DFT results

TiTaWVC2 (space group Pm), +2.25% uniaxial strain along [100]
functional: r2SCAN
maximum distance from V to its first-shell neighbors: 2.121 Å
mean transverse normal strain: -0.468 %

FeCoB (space group Amm2), -1.5% uniaxial strain along [100]
functional: PBE
V/N: 9 Å³/atom

W2Se3S, sheet, +3% uniaxial strain along a shortest lattice vector, other dimensions held
functional: WC
ionization energy: 5.4 eV

Ga3As2Sb (space group #8), -0.8% axial strain in the [001] direction
functional: PBE
energy relative to the unstrained structure: 0.498 meV per atom
tension-positive uniaxial stress: -0.728 GPa